Simulation summary

[rev-vdW-DF2] Au(111) (clean surface), ordered monolayer of the phosphonic acid C18H39O3P (R-PO(OH)2 → RPO3* + H2, R = octadecyl) (remark: not checked against measurements; without the herringbone reconstruction; a small difference, which magnifies errors): ΔE per added molecule (3.43 → 3.92 molecules/nm², ΔE < 0 favorable) = -0.3 eV, ΔE per added molecule (3.92 → 4.58 molecules/nm², ΔE < 0 favorable) = -0.1 eV